When KLiBe2F6 (I-42d) is calculated with r2SCAN, of the electrons alone, at long wavelengths, the birefringence Δn is 0.005 and the index of refraction is 1.343.
We ran r2SCAN, of the electrons alone, at long wavelengths on NaIrS₂ (#227) and found that its birefringence Δn is 0.000 and its index of refraction is 2.971.
We ran r2SCAN, of the electrons alone, at long wavelengths on Rb₂PdI₆ (#139) and found that its birefringence Δn is 1.887 and its index of refraction is 3.200.
We ran r2SCAN, of the electrons alone, at long wavelengths on BeAlF5 (Cc) and found that its birefringence Δn is 0.009 and its index of refraction is 1.376.
When Cs2TlInF6 (Fm-3m) is calculated with HSE06, of the electrons alone, at long wavelengths, the birefringence Δn is 0.000 and the index of refraction is 1.540.
We ran r2SCAN, of the electrons alone, at long wavelengths on GeS (#63) and found that its birefringence Δn is 1.858 and its index of refraction is 4.380. In the lab, GeS (Pnma) shows a refractive index of 3.48 (at 589 nm).
When wolframite-type ScNbO₄ is calculated with r2SCAN, of the electrons alone, at long wavelengths, the birefringence Δn is 0.124 and the index of refraction is 2.234.
We ran r2SCAN, of the electrons alone on TaNbO₅ (#2) and found that its birefringence Δn is 0.238 and its index of refraction is 2.330.
When KNaLuF₅ (#12) is calculated with r2SCAN, of the electrons alone, at long wavelengths, the birefringence Δn is 0.020 and the index of refraction is 1.433.
We ran r2SCAN, of the electrons alone on MoB₂O₆ (#8) and found that its birefringence Δn is 0.168 and its index of refraction is 1.825.
When HgV2O6 (P-1) is calculated with r2SCAN, of the electrons alone, at long wavelengths, the birefringence Δn is 0.411 and the index of refraction is 2.223.
We ran r2SCAN, of the electrons alone, at long wavelengths on rhombohedral CuScO₂ and found that its birefringence Δn is 0.192 and its index of refraction is 2.352.